{"formula": "ordered Cd₀.₅Zn₀.₅Sb₂", "sg": "F222", "case": "(110) surface plane, 6.9 Å film", "xc": "LDA", "remark": "doubtful: the gap is so narrow that the bands may be crossed or inverted", "computed minimum direct band gap [eV]": 0.175}
{"formula": "ordered AlSe₀.₅S₀.₅", "sg": "P3m1", "case": "2D form, 4 layers", "xc": "r²SCAN+D3(BJ)", "computed minimum direct band gap [eV]": 2.812}